DFT results

MS1 run on Hg7In (space group Fm-3m) finished: density of states within about 0.2 eV of the Fermi energy = 0.244 states/eV per atom
HSE03 run on Sc2AsSb (space group P6_3/mmc) finished: density of states within about 0.2 eV of the Fermi energy = 0.159 states/eV per atom
DFT-PBEsol run on Cr2Mg2O7 (space group C2/m), parallel spin configuration finished: calculated E_gap = 0.4 eV
DFT (LDA) run on C4H6N4O3S2 (space group P-1) finished: reciprocal of the direction-averaged inverse hole effective mass = 5.683 m0